Simulation summary

Calculations on Zr₄TeSe in C2/m with DFT-HSE06 yield a density of states N(E) averaged over approximately EF ± 0.4 eV of 0.416 states/eV per atom.